ordered Sn0.5Ge0.5O2 (I-4m2), 15 GPa
functional: HSE
calculated band-gap energy: 3.88 eV

SnWMoSe6 (Cm), cell parameters taken from SnWMoS6
functional: optB88-vdW
calculated band-gap energy: 0.00 eV

Fr2NbSeBr5 (I4mm)
functional: HSE
calculated band-gap energy: 2.40 eV

AlAsO4 (Cmcm)
functional: DD-r2SCANH
calculated band-gap energy: 6.98 eV

MgIn (P4/mmm)
functional: HSE
calculated band-gap energy: 0.00 eV

NaGeH (P2_1/m)
functional: HSE
calculated band-gap energy: 0.60 eV

CsLiGa2S4 (I-4)
functional: rev-vdW-DF2
calculated band-gap energy: 1.93 eV

BaAcO2I (I4mm)
functional: HISS
calculated band-gap energy: 5.00 eV